Calculated properties

trigonal BeNa2GeSb2 (P3m1, #156) by SCAN => volume 25 Å³ per atom